Crystal & Space group & System & Method & Specific surface energy [J/m²] \\
\hline
tetragonal strontium nickel molybdate & I4/m & (101) slab & r2SCAN+U & 1.2 \\